Computed values

Task: estimate the GFN1-xTB (tight binding) result for Mo1 W7 (C2/m, no. 12) (under uniaxial strain of -1.6% in the [010] direction).
Answer: V/N 17 Å3/atom